Simulation summary

When the reaction [C4H9O3P]H* + Ru(EtCp)2 → [C4H9O3P]Ru(EtCp)* + EtCpH (Ru(EtCp)2 = bis(ethylcyclopentadienyl)ruthenium) at a full inhibitor layer of butylphosphonic acid (bound by BuPO3H2 → PC4H10O3* + ½ H2; 5.4 per nm²), less one molecule per cell, on bare Cu(111) (1.48 nm² cell, gas at 10 Pa) is calculated with transition-state theory on optB88-vdW//r2SCAN+rVV10 (remark: not checked against measurements; a higher saddle may lie on the way; no saddle was found; the products lie above the transition state; the reference layer relaxed to a lower form; with estimated vibrations), the log10 of the net turnover frequency in s⁻¹ at 150 °C, neglecting competing reactions is -25.7, the log10 of the net turnover frequency in s⁻¹ at 250 °C, neglecting competing reactions is -20.0 and the log10 of the net turnover frequency in s⁻¹ at 350 °C, neglecting competing reactions is -16.1. When the reaction Ru(acac)2(CO)2 → C12H13O6Ru* + H* (by C-H scission, with the H going to the surface's N; Ru(acac)2(CO)2 = bis(acetylacetonato)dicarbonylruthenium) at a full inhibitor layer of bis(dimethylamino)dimethylsilane (bound by SiMe2(NMe2)2 → SiC4H12N* + C2H6N*; 1.1 per nm²) on bare TiN(100) (1.78 nm² cell, gas at 10 Pa) is calculated with transition-state theory on optB88-vdW//r2SCAN+rVV10 (remark: not checked against measurements; the product can fall back, so it assumes a further step that takes 1 s; with estimated vibrations), the log10 of the net turnover frequency in s⁻¹ at 150 °C, neglecting competing reactions is -20.3, the log10 of the net turnover frequency in s⁻¹ at 250 °C, neglecting competing reactions is -20.0 and the log10 of the net turnover frequency in s⁻¹ at 350 °C, neglecting competing reactions is -19.8.